First-principles data

| Crystal | Case | Functional | Remark | Result |
|---|---|---|---|---|
| amorphous In-Ga-Zn oxide (In:Ga:Zn = 1:3:6) | Ga atom (neighbours O at 1.87, 1.89, 1.93, 1.99 and 2.01 Å; nearest metal Zn at 2.80 Å; 3.84 Å from the defect) at an O vacancy holding one H (charge 0; as H on metal; the missing O was bonded to 2 Ga and 1 Zn; nearest metals Ga at 1.7 Å, Zn at 2.0 Å, Ga at 2.3 Å, Zn at 3.2 Å and Ga at 3.3 Å) | LAK on r²SCAN geometries | a learned potential made the glass; this form is never the stable one in HSE06 | local s spin magnetization inside the PAW sphere 0.004 electrons; p contribution to the atom's net spin in its projector augmented-wave (PAW) sphere 0.004 electrons; d-orbital spin population in the atom's PAW sphere 0.001 electrons |
| amorphous InGaZnO_x (In/Ga/Zn molar ratio 4/1/1) | Ga atom (neighbours O at 1.89, 1.91, 1.93 and 2.05 Å; nearest metal Ga at 2.86 Å; 1.9 Å from the defect) with the most spin in its sphere at an O vacancy with one H 2.0 Å away (charge 0; as H on metal; the missing O was bonded to 3 In and 1 Zn; the metals nearest to the vacant site are In at 1.9 Å, Ga at 1.9 Å, In at 2.5 Å, In at 3.0 Å and Zn at 3.0 Å) | LAK on r²SCAN geometries | a learned potential made the glass; the structure isn't a minimum in HSE06; it may ionize in a larger cell; this form is never the stable one in HSE06 | local s spin magnetization inside the PAW sphere 0.061 electrons; p contribution to the atom's net spin in its projector augmented-wave (PAW) sphere 0.080 electrons; d-orbital spin population in the atom's PAW sphere 0.010 electrons |
| amorphous InGaZnO_x (In/Ga/Zn molar ratio 5/1/6) | O atom (neighbours Zn at 1.88 Å (which has 3 O), In at 2.04 Å (3 O), In at 2.15 Å (6 O); 2.84 Å from the defect) at an O vacancy holding one H (charge 0; as H on metal; the missing O was bonded to 1 In, 1 Ga and 1 Zn; nearest metals Ga at 2.0 Å, In at 2.1 Å, Zn at 2.5 Å, Zn at 3.3 Å and Zn at 3.7 Å) | DFT (r2SCAN) | a learned potential made the glass; it may ionize in a larger cell; this form is never the stable one in HSE06 | local s spin magnetization inside the PAW sphere 0.003 electrons; p contribution to the atom's net spin in its projector augmented-wave (PAW) sphere 0.054 electrons |
| amorphous Ga-Zn-O with Ga:Zn = 1:1 | Ga atom (neighbours O at 1.86, 1.91 and 1.96 Å; H at 2.02 Å; nearest metal Zn at 2.75 Å; 1.68 Å from the defect) with the most spin in its sphere at an O vacancy holding one H (charge 0; as H on metal; the missing O was bonded to 2 Ga and 2 Zn; nearest metals Ga at 1.7 Å, Ga at 1.9 Å, Zn at 2.2 Å, Zn at 2.4 Å and Zn at 3.5 Å) | DFT (r2SCAN) | a learned potential made the glass; this form is never the stable one in HSE06 | local s spin magnetization inside the PAW sphere 0.110 electrons; p contribution to the atom's net spin in its projector augmented-wave (PAW) sphere 0.094 electrons; d-orbital spin population in the atom's PAW sphere 0.012 electrons |
| amorphous In-Ga-Zn oxide (In:Ga:Zn = 1:1:2) | Ga atom (neighbours O at 1.81, 1.83 and 1.83 Å; nearest metal Zn at 2.91 Å; 1.77 Å from the defect) with the most spin in its sphere at an O vacancy with one H 4.0 Å away (charge 0; as H on metal; the missing O was bonded to 2 In and 2 Zn; the metals nearest to the vacant site are Ga at 1.8 Å, In at 2.0 Å, Zn at 2.1 Å, Zn at 2.8 Å and Zn at 3.3 Å) | DFT (r2SCAN) | a learned potential made the glass; this form is never the stable one in HSE06 | local s spin magnetization inside the PAW sphere 0.043 electrons; p contribution to the atom's net spin in its projector augmented-wave (PAW) sphere 0.072 electrons; d-orbital spin population in the atom's PAW sphere 0.016 electrons |
| amorphous In-Zn-O with In:Zn = 1:1 | O atom (neighbours Zn at 1.93 Å (which has 3 O), Zn at 1.93 Å (4 O), Zn at 1.99 Å (4 O), Zn at 2.17 Å (4 O); 3.57 Å from the defect) at an O vacancy holding one H (charge 0; as H on metal; the missing O was bonded to 1 In and 2 Zn; nearest metals Zn at 1.6 Å, In at 2.1 Å, Zn at 2.3 Å, In at 2.9 Å and Zn at 3.4 Å) | DFT (r2SCAN) | a learned potential made the glass; this form is never the stable one in HSE06 | local s spin magnetization inside the PAW sphere 0.004 electrons; p contribution to the atom's net spin in its projector augmented-wave (PAW) sphere 0.075 electrons |
| amorphous InGaZnO_x (In/Ga/Zn molar ratio 2/1/2) | O atom (neighbours Ga at 1.86 Å (which has 4 O), Zn at 2.08 Å (4 O), In at 2.22 Å (4 O), In at 2.31 Å (6 O); 4.06 Å from the defect) at an O vacancy holding one H (charge 0; as H on metal; the missing O was bonded to 1 In and 3 Zn; nearest metals Zn at 1.8 Å, Zn at 2.3 Å, Zn at 2.3 Å, In at 3.1 Å and Zn at 3.6 Å) | LAK on r²SCAN geometries | a learned potential made the glass; this form is never the stable one in HSE06 | local s spin magnetization inside the PAW sphere 0.005 electrons; p contribution to the atom's net spin in its projector augmented-wave (PAW) sphere 0.054 electrons |
| amorphous InGaZnO_x (In/Ga/Zn molar ratio 1/4/1) | O atom (neighbours Ga at 1.83 Å (which has 4 O), Zn at 1.98 Å (5 O), In at 2.12 Å (5 O); 3.23 Å from the defect) at an O vacancy holding one H (charge 0; as H on metal; the missing O was bonded to 1 In, 1 Ga and 1 Zn; nearest metals In at 1.9 Å, Ga at 1.9 Å, Zn at 2.3 Å, Ga at 3.5 Å and Ga at 3.7 Å) | HSE06 on r²SCAN geometries | a learned potential made the glass; it may ionize in a larger cell; this form is never the stable one in HSE06 | local s spin magnetization inside the PAW sphere 0.008 electrons; p contribution to the atom's net spin in its projector augmented-wave (PAW) sphere 0.035 electrons |
| a-InGaZnO4 at a low density of 5.24 g/cm³ | In atom (neighbours O at 2.08, 2.08, 2.09, 2.20 and 2.28 Å; nearest metal Zn at 3.09 Å; 4.31 Å from the defect) at an O vacancy holding one H (charge 0; as H on metal; the missing O was bonded to 2 In and 2 Zn; nearest metals In at 2.0 Å, Zn at 2.2 Å, Zn at 2.2 Å, In at 2.2 Å and Ga at 2.7 Å) | LAK on r²SCAN geometries | a learned potential made the glass; it may ionize in a larger cell; this form is never the stable one in HSE06 | local s spin magnetization inside the PAW sphere 0.004 electrons; p contribution to the atom's net spin in its projector augmented-wave (PAW) sphere 0.003 electrons; d-orbital spin population in the atom's PAW sphere 0.001 electrons |
| amorphous In-Ga-Zn oxide (In:Ga:Zn = 2:1:1) | In atom (neighbours O at 2.12, 2.15, 2.19, 2.21 and 2.38 Å; nearest metal In at 3.13 Å; 2.16 Å from the defect) at an O vacancy holding one H (charge 0; as H on metal; the missing O was bonded to 2 In and 1 Ga; nearest metals In at 1.7 Å, Ga at 2.0 Å, In at 2.2 Å, Zn at 3.8 Å and In at 3.9 Å) | DFT (r2SCAN) | a learned potential made the glass; it may ionize in a larger cell; this form is never the stable one in HSE06 | local s spin magnetization inside the PAW sphere 0.063 electrons; p contribution to the atom's net spin in its projector augmented-wave (PAW) sphere 0.045 electrons; d-orbital spin population in the atom's PAW sphere 0.009 electrons |
| amorphous In-Ga-Zn oxide (In:Ga:Zn = 1:2:1) | Ga atom (neighbours O at 1.85, 1.88 and 1.93 Å; nearest metal Ga at 3.09 Å; 1.75 Å from the defect) with the most spin in its sphere at an O vacancy holding one H (charge 0; as H on metal; the missing O was bonded to 1 In, 2 Ga and 1 Zn; nearest metals Ga at 1.8 Å, In at 1.9 Å, Zn at 2.6 Å, Ga at 2.6 Å and In at 3.6 Å) | HSE06 on r²SCAN geometries | a learned potential made the glass; this form is never the stable one in HSE06 | local s spin magnetization inside the PAW sphere 0.088 electrons; p contribution to the atom's net spin in its projector augmented-wave (PAW) sphere 0.089 electrons; d-orbital spin population in the atom's PAW sphere 0.008 electrons |
| amorphous In-Ga-O with In:Ga = 3:1 | O atom (neighbours In at 2.13 Å (which has 6 O), In at 2.17 Å (5 O), In at 2.19 Å (5 O), In at 2.27 Å (6 O); 3.29 Å from the defect) at an O vacancy with one H 3.2 Å away (charge 0; as H on metal; the missing O was bonded to 4 In; the metals nearest to the vacant site are In at 1.9 Å, In at 2.0 Å, In at 2.4 Å, In at 3.8 Å and In at 3.8 Å) | LAK on r²SCAN geometries | a learned potential made the glass; it may ionize in a larger cell; this form is never the stable one in HSE06 | local s spin magnetization inside the PAW sphere 0.005 electrons; p contribution to the atom's net spin in its projector augmented-wave (PAW) sphere 0.038 electrons |
| amorphous InGaZnO_x (In/Ga/Zn molar ratio 10/1/1) | O atom (neighbours Ga at 1.93 Å (which has 4 O), In at 2.10 Å (4 O), In at 2.26 Å (5 O), In at 2.29 Å (4 O); 5.27 Å from the defect) at an O vacancy holding one H (charge 0; as H on metal; the missing O was bonded to 2 In and 1 Ga; nearest metals Ga at 2.1 Å, In at 2.4 Å, In at 2.8 Å, In at 3.2 Å and In at 3.5 Å) | HSE06 on r²SCAN geometries | a learned potential made the glass; it may ionize in a larger cell; this form is never the stable one in HSE06 | local s spin magnetization inside the PAW sphere 0.012 electrons; p contribution to the atom's net spin in its projector augmented-wave (PAW) sphere 0.049 electrons |
| amorphous Ga-Zn-O with Ga:Zn = 2:1 | O atom (neighbours Ga at 1.89 Å (which has 4 O), Ga at 1.89 Å (3 O), Zn at 1.97 Å (4 O); 3.04 Å from the defect) at an O vacancy (charge +1; the missing O was bonded to 2 Ga and 1 Zn; nearest metals Ga at 1.8 Å, Zn at 1.9 Å, Ga at 2.2 Å, Ga at 2.7 Å and Zn at 3.3 Å) | DFT (r2SCAN) | a learned potential made the glass; this form is never the stable one in HSE06 | local s spin magnetization inside the PAW sphere 0.005 electrons; p contribution to the atom's net spin in its projector augmented-wave (PAW) sphere 0.050 electrons |
| amorphous Ga-Zn-O with Ga:Zn = 5:1 | Ga atom (neighbours O at 1.82, 1.83, 1.88 and 1.96 Å; nearest metal Zn at 2.86 Å; 4.6 Å from the defect) at an O vacancy (charge +1; the missing O was bonded to 3 Ga; nearest metals Ga at 1.5 Å, Ga at 1.7 Å, Ga at 3.0 Å, Ga at 3.2 Å and Ga at 3.6 Å) | HSE06 on r²SCAN geometries | a learned potential made the glass; this form is never the stable one in HSE06 | local s spin magnetization inside the PAW sphere 0.002 electrons; p contribution to the atom's net spin in its projector augmented-wave (PAW) sphere 0.004 electrons; d-orbital spin population in the atom's PAW sphere 0.002 electrons |
| amorphous InGaZnO_x (In/Ga/Zn molar ratio 1/1/4) | Zn atom (neighbours O at 1.89, 1.92 and 2.05 Å; nearest metal Ga at 2.87 Å; 2.05 Å from the defect) at an O vacancy with one H 2.5 Å away (charge 0; as H on metal; the missing O was bonded to 1 In, 1 Ga and 2 Zn; the metals nearest to the vacant site are Ga at 1.8 Å, Zn at 2.1 Å, In at 2.4 Å, Zn at 2.5 Å and Ga at 3.3 Å) | HSE06 on r²SCAN geometries | a learned potential made the glass; this form is never the stable one in HSE06 | local s spin magnetization inside the PAW sphere 0.015 electrons; p contribution to the atom's net spin in its projector augmented-wave (PAW) sphere 0.034 electrons; d-orbital spin population in the atom's PAW sphere 0.014 electrons |
| amorphous In-Ga-O with In:Ga = 1:2 | In atom (neighbours O at 2.10, 2.12, 2.15 and 2.34 Å; H at 1.83 Å; nearest metal Ga at 3.02 Å; 1.83 Å from the defect) at an O vacancy with one H 2.4 Å away (charge 0; as H on metal; the missing O was bonded to 2 In and 1 Ga; the metals nearest to the vacant site are Ga at 1.7 Å, In at 2.0 Å, In at 2.6 Å, In at 3.1 Å and Ga at 3.5 Å) | HSE06 on r²SCAN geometries | a learned potential made the glass; this form is never the stable one in HSE06 | local s spin magnetization inside the PAW sphere 0.004 electrons; p contribution to the atom's net spin in its projector augmented-wave (PAW) sphere 0.005 electrons; d-orbital spin population in the atom's PAW sphere 0.004 electrons |
| amorphous In-Ga-Zn oxide (In:Ga:Zn = 5:1:3) | Zn atom (neighbours O at 1.91, 1.98, 1.99 and 2.32 Å; nearest metal Ga at 2.91 Å; 4.74 Å from the defect) at an O vacancy with one H 2.4 Å away (charge 0; as H on metal; the missing O was bonded to 2 In, 1 Ga and 1 Zn; the metals nearest to the vacant site are In at 2.0 Å, In at 2.0 Å, In at 2.6 Å, In at 3.3 Å and Ga at 3.5 Å) | HSE06 on r²SCAN geometries | a learned potential made the glass; the structure isn't a minimum in HSE06; it may ionize in a larger cell; this form is never the stable one in HSE06 | local s spin magnetization inside the PAW sphere 0.008 electrons; p contribution to the atom's net spin in its projector augmented-wave (PAW) sphere 0.004 electrons; d-orbital spin population in the atom's PAW sphere 0.000 electrons |
| amorphous In-Ga-Zn oxide (In:Ga:Zn = 3:1:1) | In atom (neighbours O at 2.09, 2.12, 2.17, 2.24 and 2.25 Å; nearest metal Ga at 2.97 Å; 6.62 Å from the defect) at an O vacancy holding one H (charge 0; as H on metal; the missing O was bonded to 2 In and 2 Zn; nearest metals Zn at 1.9 Å, In at 2.3 Å, In at 2.3 Å, Zn at 2.5 Å and Zn at 3.1 Å) | LAK on r²SCAN geometries | a learned potential made the glass; it may ionize in a larger cell; this form is never the stable one in HSE06 | local s spin magnetization inside the PAW sphere 0.003 electrons; p contribution to the atom's net spin in its projector augmented-wave (PAW) sphere 0.001 electrons; d-orbital spin population in the atom's PAW sphere 0.000 electrons |
| amorphous Ga-Zn-O with Ga:Zn = 1:2 | Ga atom (neighbours O at 1.83, 1.90 and 1.91 Å; nearest metal Ga at 3.12 Å; 1.72 Å from the defect) with the most spin in its sphere at an O vacancy holding one H (charge 0; as H on metal; the missing O was bonded to 3 Ga; nearest metals Ga at 1.7 Å, Ga at 1.9 Å, Ga at 2.3 Å, Zn at 3.4 Å and Zn at 3.7 Å) | LAK on r²SCAN geometries | a learned potential made the glass; it may ionize in a larger cell; this form is never the stable one in HSE06 | local s spin magnetization inside the PAW sphere 0.162 electrons; p contribution to the atom's net spin in its projector augmented-wave (PAW) sphere 0.103 electrons; d-orbital spin population in the atom's PAW sphere 0.000 electrons |
| amorphous InGaZnO_x (In/Ga/Zn molar ratio 1/3/2) | O atom (neighbours Ga at 1.83 Å (which has 4 O), Zn at 1.97 Å (4 O), In at 2.10 Å (4 O); 3.11 Å from the defect) at an O vacancy holding one H (charge 0; as H on metal; the missing O was bonded to 1 In and 2 Ga; nearest metals Ga at 1.8 Å, Ga at 2.0 Å, In at 2.4 Å, Zn at 3.3 Å and In at 3.6 Å) | DFT (r2SCAN) | a learned potential made the glass; this form is never the stable one in HSE06 | local s spin magnetization inside the PAW sphere 0.008 electrons; p contribution to the atom's net spin in its projector augmented-wave (PAW) sphere 0.061 electrons |